W4Se3Te5 (Pm), Sb substituting for Te (site 4 of 5), 20% Sb
functional: rev-vdW-DF2
density of electronic states g(E) within roughly 0.4 eV on either side of the Fermi level: 0.379 states/eV per atom